First-principles data

Within r²SCAN+rVV10 with HSE06 band edges, manganese at an interstitial site in γ-InSe (chemical potentials referenced to the elemental phases) (remark: a lower state may be missing; not checked against measurements) is found to have a defect formation energy with E$_F$ halfway between the VBM and CBM of 0.36 eV and a preferred defect charge q with the electron chemical potential at mid-gap of 2 e.
A nitrogen antisite on the oxygen site adjacent to a nitrogen antisite on the oxygen site in orthorhombic Si$_2$N$_2$O (#36) (charge -1, spin 1/2, about Cs symmetry, nucleus: Si with 4 N at 1.70 to 1.73 Å, 1.7 Å from the atom with the most spin, mean of 2 alike) was studied in HSE06 (remark: this charge is never the stable one; the isotropic part lacks core polarization), where its ²⁹Si isotropic hyperfine coupling constant equals 33.2 MHz and its A$_{dip}$(²⁹Si) (A∥ = A$_{iso}$ + 2A_dip) equals -0.84 MHz.
Within ωB97M-V//r²SCAN+rVV10, the reaction Al* + F* + NH3(g) → Al(NH2)* + HF(g) at a top Al atom (originally bonded to 6 F) on α-AlF$_3$(01$\bar{1}$2), six-coordinated site (lateral cell area of 1.92 nm²) (remark: not checked against measurements) is found to have a reaction energy ΔE for taking up the ligand of 0.44 eV.
one Br atom + pristine 1L-WS$_2$ (1H phase, no substrate) (in the landing configuration) was studied in r²SCAN+rVV10, where its distance to the membrane center plane equals 4.16 Å, its net atomic charge of Br from Bader analysis equals -0.25 e, its site-projected magnetic moment of Br inside its PAW sphere equals 0.43 μ_B, its smallest separation between the guest bromine and any sulfur atom of the host sheet equals 2.65 Å, its largest atomic shift in the 2D host lattice equals 0.04 Å and its total magnetization equals 1 μ_B.
an added K atom in a-TaC (relaxed from the largest voids, site-averaged) was studied in RPBE on r²SCAN geometries (remark: the same calculation in r2SCAN missed its lab check; a learned potential made the glass; an estimate, as the glass settled further at some sites; the glass settled further at some sites; other atoms move most in some hops; single hops understate the barrier to diffusion), where its saddle-point solution energy of the lowest-barrier hop vs. bulk K equals 4.69 eV.
Within HSE06, C on O's site with added H near the interface of amorphous SiO2 on amorphous InGaZnO4 (1.2 Å into the amorphous SiO2 from interface 1) (remark: one site in one model; includes a wider rearrangement of the stack; an unsure charge correction; the passivant doesn't stay bonded at the defect; not checked against measurements) is found to have a ΔE of the passivation reaction with H$_2$ molecules as reference, E$_F$ = midgap of a-InGaZnO$_4$ (ΔE < 0 exothermic) of -1.34 eV.
Within r²SCAN+rVV10, an individual C atom on an uncovered InP(110) substrate (remark: this method missed its lab check on barriers; the adatom is only metastable, as it can enter the surface; a lower route may have been missed; a lower site may have been missed; the adatom is metastable, as it's lower once it enters or rearranges the surface; it may sink or react before it hops; the saddle lies beneath the surface) is found to have a hopping diffusion barrier along the second easiest direction of 1.387 eV.
A Ga atom (bonded to 5 O; 3.81 Å from the defect) at an O vacancy holding one H (charge -1; as H on metal; the missing O was bonded to 3 Ga; nearest metals Ga at 1.4 Å, Ga at 1.9 Å, Ga at 2.0 Å, Ga at 3.2 Å and Ga at 3.5 Å) in In-Ga-O in the amorphous phase (In:Ga at. ratio 1:5) was studied in r2SCAN (remark: such values missed their lab check; a learned potential made the glass; metals trap two of the electrons, and in HSE06 such forms are almost never as stable as charge +1), where its ⁷¹Ga quadrupole coupling C_Q (eQV_zz/h) equals 18.4 MHz and its asymmetry parameter η of the electric field gradient tensor equals 0.70.
Within r2SCAN, carbon on a lattice site adjacent to nitrogen on a lattice site in Ge (at the measured lattice, charge -1, C3v symmetry, atom: the defect's N, with 3 Ge as neighbours) (remark: a nearby empty level may soften the modes too much; the cell may be too small) is found to have an ω$_E$ (stiffest axis, all other atoms clamped) of 542 cm⁻¹, an Einstein wavenumber along the intermediate principal axis (all other atoms fixed) of 541 cm⁻¹ and a ν̃_E (softest axis, all other atoms fixed) of 234 cm⁻¹.
Within PBEsol on HSE06 geometries, La on Hf's site next to Si on Hf's site in HfSiO4 (I41/amd) (charge -2, spin 1/2, about C1 symmetry, nucleus: O with 1 Si at 1.59 Å and 1 Hf at 2.09 Å, 2.66 Å from the atom with the most spin) is found to have an isotropic part of the ¹⁷O hyperfine tensor of -79.1 MHz, a uniaxial hyperfine constant b of the oxygen-17 nucleus (A∥ = a + 2b) of -6.46 MHz, a ¹⁷O nuclear quadrupole coupling e²Qq/h of -2.37 MHz and a spin density integrated over the atom's Voronoi cell of 0.065 electrons.
A surface O atom (bonded to H and Hf, and to Al of the adsorbate; level with the adsorbate-free surface's top heavy atom) beside the adsorbed product of the step O-H* + AlMe3 → O-AlMe2* + CH4 on hydroxylated ($\bar{1}$11) facet of m-HfO$_2$ bearing 2.3 terminal and 2.3 bridging OH groups plus 2.3 adsorbed H$_2$O per nm² (adsorbed at a surface density of 0.76 × 10¹⁴ per cm²) was studied in r²SCAN ΔSCF on r²SCAN+rVV10 geometries (remark: its lab check passed, but had no case like this; the product may have lower forms), where its BE(O 1s) relative to E$_{vac}$ of the surface prior to adsorption (single-line experimental calibration) equals 536.71 eV, its XPS chemical shift of O 1s from the substrate component equals 1.97 eV, its O 1s core-level shift excluding final-state screening, relative to the same line of the substrate equals 0.56 eV and its final-state relaxation term in BE(O 1s) − BE(substrate O 1s) equals 1.41 eV.
a Ge dangling bond (backed by two Ge and one O) near the interface of Al2O3 on Ge(001) (0.9 Å into the Ge from interface 1, the upper (001) face of Ge against Al2O3, total charge 0, reaction: Ge• + HCl → Ge-Cl + H) was studied in HSE06 (remark: one path at one site in one model; the released atom ends up bonded, not free; not checked against measurements), where its ΔE‡ (forward) equals 0.23 eV, its reverse reaction barrier equals 1.19 eV and its reaction energy equals -0.96 eV.